1. palladium selenide (Pd3Se4) (space group P-1), tellurium-on-selenium substitution (Te_Se) (5-fold site), 1 out of 20: HSE06 hybrid DFT (remark: doubtful: it includes the strain energy of another functional's geometry) energy of substitution -0.1 eV
2. Mg3WPt12 intermetallic (space group P4/mmm), calcium-on-magnesium substitution (Ca_Mg) (site 1 of 2), 1 out of 6: DFT-LDA (remark: doubtful: it includes the strain energy of another functional's geometry) energy of substitution 0.1 eV